First-principles data

rev-vdW-DF2 predicts that dicobalt hexacarbonyl tert-butylacetylene adsorbed on W(110), with half a layer of O in threefold hollows (2×1) (molecular adsorption, coverage 0.59 nm⁻²) (remark: not checked against measurements; a bond of the surface opens) has an adsorption energy (negative if bound) of -2.23 eV. harmonic transition-state theory on rev-vdW-DF2 gives the reaction NH2N* → NHN* + H* on Mo(321) (remark: this method missed its lab check on barriers) a log10 of the rate constant of the forward reaction in s⁻¹ at 200 °C of 4.0, a log10 of the rate constant of the forward reaction in s⁻¹ at 300 °C of 5.6, a log10 of the rate constant of the forward reaction in s⁻¹ at 400 °C of 6.8 and a log10 of the reverse rate coefficient in s⁻¹ per surface site at 300 °C, for unit coverages of the reacting species of -1.0. RPBE//r2SCAN+rVV10 predicts that the reaction SnH2* → Sn* + H2(g) (elimination from an adsorbed fragment; the group's H leaves with one of its own H atoms) bridging neighbouring atoms of two dimers in one row (Ge and Ge) on otherwise hydrogen-terminated Si(001) 2x1 surface whose outermost substrate layer is Ge (2.36 nm² surface cell) (remark: not checked against measurements) has a reaction energy including product desorption of 0.10 eV, a reaction energy to the adsorbed products, before desorption of 0.18 eV and a desorption energy of the gaseous product of -0.08 eV. optB88-vdW//r2SCAN+rVV10 gives the reaction Ru(tmm)(CO)3 → Ru(tmm)(CO)2* + CO (Ru(tmm)(CO)3 = tricarbonyl(trimethylenemethane)ruthenium) on wurtzite CoO(0001) with 5.7 bridging OH per nm² (a model of cobalt's native oxide) (1.40 nm² cell) (remark: r2SCAN+rVV10 missed its lab check on barriers; a lower path may exist; this method nearly closes the oxide's gap) an E$_{a}$ from the adsorbed state of 1.29 eV and an E$_{TS}$ relative to the separated reactants of 0.63 eV. r2SCAN+rVV10 gives the polar Pca2₁ phase of Hf$_{0.5}$Zr$_{0.5}$O$_{2}$ with 3.12 cat.% Al and 3.12 cat.% Ta (no applied stress, one SQS realization with cell contents Hf$_{15}$Zr$_{15}$AlTaO$_{64}$) an effective coordination of Ta atoms of 6.5, a mean bond distance of Ta to its bonded neighbours of 2.043 Å, an effective coordination of O atoms of 3.4 and a mean bond distance of O to its bonded neighbours of 2.125 Å. ωB97X-D3(BJ) predicts that gaseous PtCp(OH)⁺ (doublet, cation of: (cyclopentadienyl)(hydroxo)platinum) has a stockholder (Hirshfeld) charge on Pt of 0.56 e, a total Hirshfeld charge of the cyclopentadienyl group of 0.53 e, a Hirshfeld charge on the OH ligand of -0.09 e, a Hirshfeld spin on Pt of 0.58, a Hirshfeld spin on Cp of 0.31 and a Hirshfeld N$_{α}$ − N$_{β}$ for the hydroxo ligand of 0.11. transition-state theory on rev-vdW-DF2//r2SCAN+rVV10 predicts that (1,3-cyclohexadiene)(p-cymene)ruthenium adsorbed on a full inhibitor layer of (dimethylamino)trimethylsilane (bound by SiMe3(NMe2) + H* → SiC3H9* + C2H7N; 0.7 per nm²) on methylated amorphous SiO2 (a model of SiOCH), with 2.8 Si-CH3 and 1.4 OH per nm² (1.45 nm² cell, gas at 10 Pa) (remark: not checked against measurements; one patch of a glass that a learned potential made; the slab may have a lower form; with estimated vibrations) has a log10 of the equilibrium site occupancy (fraction of sites) by the intact molecule at 250 °C, neglecting reactions of -8.9. harmonic transition-state theory on r2SCAN+rVV10//rev-vdW-DF2 predicts that the surface reaction Al(CH$_{3}$)BrCl(a) → AlBrCl(a) + CH$_{3}$(a) over Al-terminated TiAl(110) (γ phase) (remark: the same calculation in rev-vdW-DF2 missed its lab check on barriers; the slab's lower magnetic state isn't used) has a log10 of the rate constant of the forward reaction in s⁻¹ at 200 °C of 8.5, a log10 of the rate constant of the forward reaction in s⁻¹ at 300 °C of 9.1, a log10 of the rate constant of the forward reaction in s⁻¹ at 400 °C of 9.6, a log10 of the reverse rate coefficient in s⁻¹ per surface site at 300 °C, for unit coverages of the reacting species of 11.4 and a log10 of the reactive sticking probability at 300 °C of 0.0. r²SCAN gives an O atom (bonded to 2 In and 2 Zn; to 2 In and 1 Zn without the defect; 3.24 Å from the defect) at interstitial H (charge -1; as a hydroxyl; nearest metals In at 2.6 Å, Zn at 2.7 Å, In at 2.8 Å, Zn at 2.8 Å and Zn at 2.9 Å) in indium zinc oxide (amorphous, 1 In per 2 Zn) (remark: such values missed their lab check; a learned potential made the glass; metals trap two of the electrons, and in HSE06 such forms are almost never as stable as charge +1; includes a lasting rearrangement of the glass) a C_Q (e²qQ/h) of ¹⁷O of 4.25 MHz and a quadrupolar asymmetry parameter η$_{Q}$ of 0.21. r2SCAN+rVV10//rev-vdW-DF2 gives CH$_{2}$C(O)CHC(O)CHO* on Cu(111) (remark: the same calculation in rev-vdW-DF2 missed its lab check; some starts fell apart, so it may be short-lived) a formation energy relative to CH$_{4}$(g), H$_{2}$O(g) and H$_{2}$(g) of 7.68 eV. CCSD(T)//ωB97X-D3(BJ) gives the gas-phase dissociative ionization e⁻ + SiF4 → SiF3 + F⁺ + 2 e⁻ (remark: not checked against measurements) a 0 K thermochemical limit for the reaction of 24.42 eV. r2SCAN ΔSCF on r2SCAN+rVV10 geometries gives a surface Ga atom (bonded to 3 O, and to F of the adsorbate; 1.8 Å below the adsorbate-free surface's top heavy atom) beside reacted XeF2 (split into Xe (on Zn) and 2 × F (on Ga)) on bare a-InGaZnO$_{4}$ surface (adsorbed at a surface density of 0.86 × 10¹⁴ per cm²) (remark: its lab check passed, but had no case like this; one small patch, and a learned potential made the glass; other products may be lower) a Ga 2p3/2 CLS relative to the substrate component of 0.50 eV, a Ga 2p3/2 CLS in the initial-state approximation, relative to the substrate peak of -0.03 eV and a final-state relaxation term in BE(Ga 2p3/2) − BE(substrate Ga 2p3/2) of 0.53 eV. B2GP-PLYP-D3(BJ)//ωB97X-D3(BJ) predicts that gaseous Br2 (name: bromine) has a vertical ionization energy of 10.34 eV and an adiabatic IP of 10.31 eV. ωB97M-V//ωB97X-D3(BJ) predicts that gaseous RuBr (name: ruthenium monobromide) has a cation energy change on optimisation from the neutral molecule's geometry of -0.11 eV. r²SCAN predicts that a sulfur interstitial in diamond cubic Si (space group Fd$\bar{3}$m, #227) (most stable configuration on the diffusion path) (remark: this method missed its lab check) has a lowest principal value of the force dipole tensor at defect charge q = 0 (positive when it dilates the crystal) of 3.7 eV, an intermediate principal elastic dipole component, charge 0 (sign convention: positive = expansive) of 5.6 eV and an elastic dipole tensor, max. principal value (q = 0, > 0 for expansion) of 24.7 eV. PBE0-D3(BJ)//ωB97X-D3(BJ) predicts that the gas-phase dissociative electron attachment e⁻ + AlMe2(OPh) → AlMe(OPh) + CH3⁻ (remark: not checked against measurements) has a 0 K thermochemical limit for the reaction of 3.48 eV.